First-principles data

## tetragonal MgCdSe2 in I-42d
DFT-LDA results
remark: doubtful: it includes the strain energy of another functional's geometry
heat of formation: -0.88 eV/atom

## orthorhombic Ru2PdNi3GeSi2 in Ama2
SOGGA results
remark: doubtful: it includes the strain energy of another functional's geometry
heat of formation: -0.54 eV/atom

## trigonal IrCu3Al6 in P3m1
DFT (PBEsol) results
heat of formation: -0.40 eV/atom

## SrCuCl4 in I4/mcm
DFT-LDA results
remark: doubtful: it includes the strain energy of another functional's geometry
heat of formation: -1.72 eV/atom

## orthorhombic MnIr3 in Cmcm
SevenNet-l3i5 (machine-learned potential) results
heat of formation: -0.16 eV/atom

## Y6LuGaO in F-43m
DFT-LDA results
remark: doubtful: it includes the strain energy of another functional's geometry
heat of formation: -0.76 eV/atom

## hexagonal BaPd2Si in P6_3/mmc
r2SCAN meta-GGA results
heat of formation: -0.71 eV/atom

## rhombohedral Co2PtAl4 in R3m, R3m order with 75% unlike pairs
DFT-LDA results
remark: doubtful: it includes the strain energy of another functional's geometry
heat of formation: -0.69 eV/atom

## hexagonal MgZr8 in P6/mmm
MACE-MPA-0 (machine-learned potential) results
heat of formation: 0.05 eV/atom

## tetragonal Nd2MnIr4As3 in P-4m2
r2SCAN meta-GGA results
heat of formation: -0.84 eV/atom

## trigonal Y2STeH2 in P-3m1
SevenNet-l3i5 (machine-learned potential) results
heat of formation: -1.27 eV/atom

## orthorhombic MgIrRuMnC in Pmmm
DFT (PBEsol) results
remark: not the ground state
heat of formation: -0.06 eV/atom

## tetragonal Li2WS4 in I-42m
optPBE-vdW results
heat of formation: -1.02 eV/atom

## GdHgAsO in P4/nmm
MACE-MPA-0 (machine-learned potential) results
heat of formation: -1.60 eV/atom

## monoclinic HfSi4C4Sn in Cm
PET-MAD-S 1.6 (machine-learned potential) results
heat of formation: 0.15 eV/atom

## rhombohedral VB3 in R-3m
PET-MAD-S 1.6 (machine-learned potential) results
heat of formation: -0.54 eV/atom

## YInCO in R-3m
DFT (PBEsol) results
heat of formation: -1.19 eV/atom

## AgAlS2 in Ama2
r2SCAN meta-GGA results
heat of formation: -0.81 eV/atom

## tetragonal Mo3C2 in P4/mbm
r2SCAN+rVV10 results
heat of formation: 0.23 eV/atom
experiment: Mo3C2 (phase not stated): formation enthalpy -64 kJ/mol

## KSbBr4 in C2/m
PBEsol+D3 results
heat of formation: -1.44 eV/atom

## cubic BaMgBiTaO6 in F-43m
DFT (PBEsol) results
heat of formation: -2.46 eV/atom

## cubic plutonium monosilicide in F-43m
DFT-LDA results
remark: not the ground state
heat of formation: 0.91 eV/atom

## orthorhombic MnFe2In3 in Cmmm
PET-OMat-S (machine-learned potential) results
heat of formation: 0.27 eV/atom

## PtPd2Ni4 in R3m, spins ferromagnetic
r2SCAN meta-GGA results
remark: doubtful: it includes the strain energy of another functional's geometry
heat of formation: 0.02 eV/atom